DFT results

Crystal; Case; Functional; Remark; ETS − E(gas-phase reactant) [eV]
reaction SiH₃CH₃* → CH₃* + SiH₃* on Si-terminated C54-TiSi₂(111) precovered with 10.3 Cl per nm²; 1.36 nm² cell; r2SCAN+rVV10//rev-vdW-DF2; "the same calculation in rev-vdW-DF2 missed its lab check on clean surfaces' barriers; the layer has a lower arrangement that the search missed; the barrier may be too high, as the path starts above the reactants' lowest state; the surface itself rearranges; counts from the reactant's rearranged layer; the top may be too high, as its layer is in a higher form than the reactant's; may include a further rebuilding of the surface"; 2.72
reaction Rh(EtCp)(chd)* → Rh(chd)* + (EtCp)* on Rh(211) precovered with 1.1 (EtCp) per nm²; 1.78 nm² cell, chd: 1,3-cyclohexadiene; RPBE//rev-vdW-DF2; DFT didn't follow the whole path; 0.21
the reaction Al(acac)Cl2* → AlCl2* + acac* on Al-terminated NiAl(100); acac: acetylacetonate; rev-vdW-DF2; "this method missed its lab check; DFT didn't follow the whole path"; -2.67
reaction HI* → H* + I* on Ru(0001) precovered with 1.3 hfac per nm²; 1.59 nm² cell, hfac: hexafluoroacetylacetonate; RPBE//rev-vdW-DF2; "any barrier to entering the layer is left out; the saddle is mainly another motion than the bond's breaking"; -0.14
*CH₃CH(CH₃)OH → *CH₃CH(CH₃)O + *H on Mo(110) predosed with fluorine to 10.7 atoms nm⁻²; 1.12 nm² cell; r2SCAN+rVV10//rev-vdW-DF2; "the same calculation in rev-vdW-DF2 missed its lab check on clean surfaces' barriers; the layer has a lower arrangement that the search missed; the barrier may be too high, as the path starts above the reactants' lowest state; any barrier to entering the layer is left out"; -0.68
dissociation of adsorbed HCOOH into adsorbed CHOH and O on Ir(211) at an EtCp precoverage of 1.6 nm⁻²; 1.82 nm² cell; rev-vdW-DF2; "this method missed its lab check on clean surfaces' barriers; any barrier to entering the layer is left out"; -0.43
dissociation of adsorbed SiHCl₃ into adsorbed SiCl₃ and H on Co/Si-terminated CoSi(100) with 8.5 preadsorbed Cl atoms per nm²; 1.17 nm² cell; rev-vdW-DF2; "this method missed its lab check on clean surfaces' barriers; the layer rearranges into a higher form than its reference, and a lower one may exist; any barrier to entering the layer is left out"; 1.56
elementary step SiH₂Cl₂* → SiHCl₂* + H* on the Si termination of TaSi₂(101̄2) at 17.7 nm⁻² Ta precoverage; 1.53 nm² cell; rev-vdW-DF2; "this method missed its lab check on clean surfaces' barriers; the layer has a lower arrangement that the search missed; the barrier may be far too high, as the path may not begin at the reactant's lowest pose; the saddle is mainly another motion than the bond's breaking; further bonds break past the saddle"; -0.85